First-principles data

Within r²SCAN+rVV10, a single Re adatom on Au(111) is found to have a distance to the nearest Au atom (at its lowest site) of 2.61 Å, a height above the clean surface's outermost atom (at its lowest site) of 1.86 Å, a Bader charge (at its lowest site) of 0.53 e, a magnitude of its Hirshfeld spin moment (at its lowest site) of 4.00 μB and an energy in the hcp hollow less that in the fcc hollow of 0.045 eV.